DFT results

| compound | symmetry | system | theory | remark | result |
|---|---|---|---|---|---|
| amorphous InGaZnO4 generated with a cooling rate of 3 K/ps | - | Ga atom (bonded to 5 O at 1.90 to 1.99 Å), sample 8, generated by quenching, no defect introduced | HSE06 on r²SCAN geometries | such values missed their lab check; a learned potential made the glass | quadrupole interaction constant C_Q of the ⁷¹Ga nucleus -12.5 MHz |
| amorphous In-Ga-Zn oxide (In:Ga:Zn = 3:1:2) | - | Ga atom (bonded to 4 O; 2.51 Å from the defect) at interstitial H (charge +1; as a hydroxyl; nearest metals Zn at 2.5 Å, Ga at 2.5 Å, In at 2.6 Å, In at 2.8 Å and In at 2.9 Å) | LAK on r²SCAN geometries | such values missed their lab check; a learned potential made the glass; the sign means little, as η is near 1 | quadrupole interaction constant C_Q of the ⁷¹Ga nucleus 8.0 MHz |
| α-cristobalite SiO2(101) with 4.9 single Si-OH groups per nm² | - | reaction O-H* + Ni(acac)2 → O-Ni(acac)* + Hacac (first ligand exchange), lateral cell area of 1.63 nm² | rev-vdW-DF2//r²SCAN+rVV10 | r2SCAN+rVV10 missed its lab check on barriers; a spin crossing wasn't calculated | overall barrier height, largest energy difference between any state and a later, higher one, counting desorption 2.03 eV |
| ScAl7N8 | Cm | Cr on Al's site, an ordered alloy, on the 2a site with 4 N neighbours at a mean 1.91 Å | hybrid DFT (HSE06) | - | distance between Cr and its nearest neighbor N in the +2 charge state 1.77 Å; Δr(Cr) from the lattice site, q = +2 0.01 Å; distance between Cr and its nearest neighbor N in the +1 charge state 1.83 Å; Δr(Cr) from the lattice site, q = +1 0.05 Å; distance between Cr and its nearest neighbor N in the 0 charge state 1.94 Å; Δr(Cr) from the lattice site, q = 0 0.11 Å |
| diamond cubic Si | Fd-3m, cubic | Ti_{Si}, charge -1, spin 1/2, about D2d symmetry, nucleus: Si with 3 Si at 2.33 to 2.34 Å and 1 Ti at 2.50 Å, 2.5 Å from the atom with the most spin, mean of 4 alike | hybrid DFT (HSE06) | sensitive to the k-mesh | net spin within the atom's Voronoi cell 0.004 electrons; local s-channel spin population (PAW-sphere projection) -0.004 electrons; net p-electron spin within the atom's projector augmented-wave sphere -0.010 electrons; d contribution to the site's PAW-sphere spin magnetisation 0.004 electrons |
| fully lithiated graphite (LiC6) | - | - | DFT (r2SCAN) | not checked against measurements | percentage Li p character of the projected density of states at the Fermi level 1 %; percentage C p character of the projected density of states at the Fermi level 99 % |
| IrAl | Pm-3m | Co on Al's site at the antiphase boundary on (110), with a shift of 1/2[1-11], after sliding sideways from the ideal structure | PBEsol on r²SCAN geometries | not checked against measurements; the reference site may not be converged; a structure wasn't relaxed in its final electronic state | segregation energy at the site closest to the fault plane (negative = bound) 0.359 eV; minimum segregation energy among sites near the fault, negative if attractive 0.252 eV |
| monoclinic HfO2 | - | Te_{O}, O site surrounded by 3 Hf atoms averaging 2.08 Å away, m_tot(q = +1) = 1 μB, m_tot(q = 0) = 0 μB | HISS | it has rearranged away from the named sites; one charge is never the lowest (negative U); such barriers missed their lab check, and real ones can be far lower | classical electron capture barrier at charge +1 from the configuration coordinate diagram 0.91 eV; non-radiative electron-capture barrier by Marcus theory, starting from charge state +1 1.15 eV |
| alpha-Al2O3 | R-3c, rhombohedral | La_{Al}, charge +2, spin 1, about C1 symmetry, nucleus: Al with 6 O at 1.78 to 2.07 Å, 2.0 Å from the atom with the most spin, mean of 2 alike | hybrid DFT (HSE06) | - | ²⁷Al CQ 5.99 MHz; EFG asymmetry parameter η 0.57; net spin within the atom's Voronoi cell -0.007 electrons; local s-channel spin population (PAW-sphere projection) -0.002 electrons; net p-electron spin within the atom's projector augmented-wave sphere -0.003 electrons; d contribution to the site's PAW-sphere spin magnetisation -0.002 electrons |
| an extra Sb atom in porous organosilicate glass (SiCOH) with two methyl groups to three Si | - | charge +1, mean over cells' lowest sites | DFT (r2SCAN) | the glass is a bond-switching model | atoms-in-molecules (AIM) charge on Sb 1.39 e; N↑ − N↓ 0 μ_B |
| clean (0001) surface of ruthenium | - | N atom (bonded to 2 C and Mo, and to Ru of the surface; one of 3 alike) of intact adsorbed Mo(NMe2)4, coverage 0.99 × 10¹⁴ cm⁻² | r²SCAN ΔSCF on r²SCAN+rVV10 geometries | not checked against measurements | core-level N 1s binding-energy shift (relative to N bonded to 2 C and Mo in gaseous Mo(NMe2)4, after adding the adsorbate-free surface's work function) 0.95 eV; initial-state part of the N 1s shift (relative to N bonded to 2 C and Mo in gaseous Mo(NMe2)4, after adding the adsorbate-free surface's work function) 3.21 eV; final-state (screening) part of the N 1s shift (relative to N bonded to 2 C and Mo in gaseous Mo(NMe2)4, after adding the adsorbate-free surface's work function) -2.26 eV |
| a-MoO3 with 4.1 OH/nm² (Mo native oxide model) | - | reaction O-H* + Hf(NMe2)4 → O-Hf(NMe2)3* + HNMe2 (Hf(NMe2)4 = tetrakis(dimethylamido)hafnium), cell footprint 1.46 nm², gas pressure set to 10 Pa | transition-state theory on rev-vdW-DF2//r²SCAN+rVV10 | not checked against measurements; a structure isn't fully relaxed; an upper limit; its electronic state is in doubt; one patch of a glass that a learned potential made; the path was followed in a higher electronic state | Arrhenius activation energy for desorption of the gaseous product at 250 °C 1.09 eV; decadic logarithm of the rate constant for release of the gaseous product from the surface in s⁻¹ at 250 °C 8.2 |
| (0001) face of beta-Si3N4 carrying 6.0 NH2 sites and 6.0 NH sites per nm² | - | band of the wag of CH2 bonded to two C (one mode per cell) at the reacting site after the step N-H* + Si(nPr)Cl3 → N-Si(nPr)Cl2* + HCl, A_cell = 1.5 nm² | r²SCAN+rVV10 | the product may have lower forms | band composition (share of the assigned motion) 64 % |
| Mo(110), with half a layer of O in threefold hollows (2×1) | - | surface Mo atom (bonded to H, 2 O and 10 Mo; 1.1 Å below the adsorbate-free surface's top heavy atom) beside reacted SiH3(NMe2) (split into C2H8NSi (on Mo and O) and H (on Mo)), coverage 0.89 per nm² | r²SCAN ΔSCF on r²SCAN+rVV10 geometries | its lab check passed, but had no case like this; other products may be lower | EB(Mo 3d5/2) (EF = 0, calibrated to one experimental line) 228.32 eV; EB(Mo 3d5/2) − EB(substrate Mo 3d5/2) 0.42 eV; Mo 3d5/2 initial-state shift vs. the substrate line 0.52 eV; screening component of the substrate-referenced molybdenum 3d5/2 binding-energy shift -0.10 eV |
| a 5-layer stack of BN in Ab Bc Cb Bc Cb stacking | - | sites lettered from the bottom, anions in capitals | HSE06-D3(BJ) on r²SCAN+rVV10 geometries | not checked against measurements | ΔV (top vacuum − bottom vacuum) 113.8 mV; out-of-plane 2D polarization (positive upward) 1.008 pC/m |
| the reaction TiCl* → Ti* + Cl* on Si-terminated C49-TiSi2(021) (axes a < c < b) | - | - | optB88-vdW//rev-vdW-DF2 | the same calculation in rev-vdW-DF2 missed its lab check; the surface itself rearranges | intrinsic activation energy of the surface step, from the adsorbed reactant 1.20 eV |
| clean (100) surface of TiN | - | reaction [C4H3S]* + MoO2Cl2 → Cl* + [C4H3S]MoO2Cl* at a full inhibitor layer of thiophene (bound by thiophene → C4H3S* + ½ H2; 3.9 per nm²), cell footprint 1.78 nm², gas pressure set to 10 Pa | transition-state theory on r²SCAN+rVV10 | not checked against measurements; its electronic state is in doubt; with estimated vibrations | log10(r_fwd / s⁻¹) per site at 400 °C, reverse reaction neglected 4.2 |
| hydroxylated m-ZrO2(-111) with 4.5 bridging OH/nm² | - | reaction C2H5O* → C2H4 + O* + H* at a full inhibitor layer of ethanol (bound by EtOH + OH* → C2H5O* + H2O; 4.5 per nm²), slab cell with a surface area of 1.33 nm² | transition-state theory on r²SCAN+rVV10 | this method missed its lab check on layers' densities and losses | Arrhenius activation energy Ea,f of the forward step, T = 250 °C 1.65 eV; forward Arrhenius parameter lg(A/s⁻¹) at 250 °C 12.8; lg(k_forward/s⁻¹) at 250 °C -3.0; base-10 logarithm of the reverse rate coefficient in s⁻¹ at 250 °C 4.8; Arrhenius activation energy for desorption of the gaseous product at 250 °C 0.28 eV; log10 of the pre-exponential factor for product desorption in s⁻¹ at 250 °C 15.6 |
| hafnon (HfSiO4) | - | (N_{O} + H_{i}) complex, charge +1, spin 1/2, about C1 symmetry, nucleus: O with 1 Si at 1.61 Å and 2 Hf at 2.18 to 2.26 Å, 2.54 Å from the atom with the most spin | DD-PBE0 on HSE06 geometries | this charge is never the stable one | ¹⁷O A_iso -8.03 MHz; ¹⁷O anisotropic HFCC A_aniso (A∥ = A_iso + 2A_aniso) -7.52 MHz; nuclear quadrupole coupling constant of ¹⁷O 3.43 MHz; net spin within the atom's Voronoi cell 0.041 electrons |
| Al adatom layer on the (111) face of copper | - | lateral cell area: 0.9 nm² | RPBE//rev-vdW-DF2 | not checked against measurements | E_form per adsorbate (mean, 1.1 nm⁻², μ_Al = bulk Al) 0.49 eV; E_form per adsorbate (mean, 13.3 nm⁻², μ_Al = bulk Al) -0.24 eV; E_form per adsorbate (mean, 15.5 nm⁻², μ_Al = bulk Al) -0.15 eV; E_form per adsorbate (mean, 17.7 nm⁻², μ_Al = bulk Al) -0.06 eV |